Simulation summary

CdCN2 [I-42d] by PBEsol => calculated E_g 2.56 eV